DFT-HSE06 gives AsNiSe (Pmn2$_1$, #31) (remark: without LO-TO splitting) a highest phonon wavenumber at q = 0 (without LO–TO splitting) of 272 cm⁻¹.